First-principles data

When Sr2Rh12As7 (P-6) is calculated with DFT-r2SCAN, the E_f is -0.68 eV atom⁻¹. We ran DFT-r2SCAN on the (001) surface plane of Ba4UN4 (C2/m) and found that its work function Φ is 2.38 eV. We ran DFT-r2SCAN on Nb4O5 (P4_2/nmc) and found that its calculated bandgap is 0.30 eV. We ran DFT-r2SCAN on the (311) surface plane of GeSi7 (P-43m) and found that its surface energy per unit area is 1.45 J/m2. When CuInSiTe4 (I-4) (temperature: 300) is calculated with Boltzmann equation in PET-MAD, on a structure that the potential relaxed and DFT didn't, the average lattice thermal conductivity at 300 K from the Boltzmann transport equation with a machine-learned potential is 4.70 W/m-K, the κL along the highest-κL direction (BTE, MLIP, 300 K) is 6.04 W/m-K, the smallest eigenvalue of κ_lat (ML potential, phonon BTE, T = 300 K) is 4.02 W/m-K, the lattice thermal conductivity anisotropy ratio κ_max/κ_min at 300 K (BTE, machine-learned potential) is 1.50, the isotopically pure mean κL at 300 K (MLIP, BTE) is 4.77 W/m-K and the mean relative phonon linewidth at 300 K (BTE, machine-learning potential) is 1.14 %. When Hg2Zn2TeS3 (C2) is calculated with perturbation theory (r2SCAN), the AMSET input high-frequency relative permittivity is 8.0. We ran Boltzmann equation in PET-MAD, on a structure that the potential relaxed and DFT didn't on Cd4BeS5 (I-4) (temperature: 300) and found that its average lattice thermal conductivity at 300 K from the Boltzmann transport equation with a machine-learned potential is 5.74 W/m-K, its κL along the highest-κL direction (BTE, MLIP, 300 K) is 5.84 W/m-K, its smallest eigenvalue of κ_lat (ML potential, phonon BTE, T = 300 K) is 5.55 W/m-K, its lattice thermal conductivity anisotropy ratio κ_max/κ_min at 300 K (BTE, machine-learned potential) is 1.05, its isotopically pure mean κL at 300 K (MLIP, BTE) is 5.85 W/m-K and its mean relative phonon linewidth at 300 K (BTE, machine-learning potential) is 1.33 %. When La6TbSe8 (Fm-3m) is calculated with DFT-r2SCAN, the r2SCAN electron-phonon resistivity at 300 K in the lowest-resistivity direction is 35.29 μΩ-cm.